First-principles data

- Pt2Ir3Gd (Cmmm): DFT (PBEsol) N(E) within ~0.4 eV of EF 0.804 states/eV per atom, degree of spin polarisation around EF 0.16 %, maximum spin magnetic moment on a single atom 6.954 μ_B
- L10 PdNi (P4/mmm): r2SCAN meta-GGA (remark: doubtful) N(E) within ~0.4 eV of EF 1.330 states/eV per atom, highest Gamma-point phonon wavenumber of the calculated cell 237.0 1/cm, maximum spin magnetic moment on a single atom 0.869 μ_B
- AlPt3Ni (Cm): DFT (PBEsol) N(E) within ~0.4 eV of EF 0.995 states/eV per atom, highest Gamma-point phonon wavenumber of the calculated cell 307.5 1/cm, mixing enthalpy with respect to I4/m Ni4Al and I4/m Pt4Al -48.36 meV per atom
- Sn4P5N3 (R3): r2SCAN meta-GGA N(E) within ~0.4 eV of EF 0.186 states/eV per atom, mixing enthalpy with respect to Pa-3 SnN2 and Pa-3 SnP2 84.00 meV per atom